First-principles data

compound; space group; method; formation enthalpy [eV atom⁻¹]; experiment
NaGeTcO5; C2/c, No. 15; r²SCAN; -1.8; -
Hf8C5N3; R-3m, No. 166; r²SCAN; -1.5; -
AgInZrTe3; P21/m, No. 11; r2SCAN+rVV10; -0.6; -
HgGeWO6; P312; r²SCAN; -1.6; -
Cs2PdNp3O12; R-3m, No. 166; r2SCAN+U; -2.4; -
MgPd4Sn2; R-3m, No. 166; r²SCAN; -0.5; -
ZrPd2; I4/mmm, No. 139; r²SCAN; -0.8; -
Na2Ca2NpO6; C2/m; r2SCAN+U; -2.8; -
CsAgTe2; C2/m, No. 12; r2SCAN+rVV10; -0.6; -
CaAu2GeS4; I222, No. 23; r2SCAN+rVV10; -0.7; -
Ca2Cu2In; Immm, No. 71; r²SCAN; -0.3; -
Fe2As3; R-3c, No. 167; r²SCAN; 0.0; -
Ba2Pt6SnGe; C2/m, No. 12; r²SCAN; -0.7; -
HfZrPt6; P4/mmm; r²SCAN; -1.1; -
CaRuRhAs2; I-4m2, No. 119; r²SCAN; -0.8; -
TlAgF3; Pm-3m; r²SCAN; -1.6; -
LaAu3Ga2; C2/m; r²SCAN; -0.6; -
Sr2Pd3GaSb4; P-4m2, No. 115; r²SCAN; -0.7; -
Ba2SrGa2Al3; P63/mmc, No. 194; r²SCAN; -0.4; -
CaSc4Ag5; P4/mmm, No. 123; r²SCAN; -0.3; -
YPd5Ga7; Imm2, No. 44; r²SCAN; -0.6; -
La2YPt; Pnma; r²SCAN; -0.7; -
VCoNiRh; Pmmm, No. 47; r²SCAN; -0.2; -
La4SbAsS2; P2/m, No. 10; r2SCAN+rVV10; -2.1; -
Ag3SbSe3; P21/c, No. 14; r²SCAN; -0.2; -
FrTmO2; P63/mmc; r²SCAN; -2.8; -
Cs4As2O7; C2, No. 5; r²SCAN; -1.8; -
CoPd9Au2; P4/mmm; r²SCAN; 0.0; -
Sr3Ca2Mg4; P-3m1, No. 164; r²SCAN; 0.0; -
La2Ni4P3; I-4m2; r²SCAN; -1.0; -
La8CuAg2; C2/m; r²SCAN; -0.1; -
ZnSb; P-1; r2SCAN+rVV10; 0.0; ZnSb (Pbca): formation enthalpy = -3.6 kcal/mol (298 K)